tetragonal RbRa4F10 (I4/mmm) | r2SCAN | states at the Fermi level per eV per atom of its element (Ra 6d) 0.031 | states at the Fermi level per eV per atom of its element (F 2p) 1.32
triclinic C28H14Cl2N4 (P-1) | r2SCAN+rVV10 | mean electron mass 1.10 m_e
orthorhombic AgInHfTe3 (Cmcm) | r2SCAN+rVV10 | electron mass (along c) 0.28 m_e | electron mass (along a) 0.31 m_e | electron mass (along b) 0.71 m_e
tetragonal Sc3Co2Pt (P4/mmm) | r2SCAN | states at the Fermi level 0.34 per eV per atom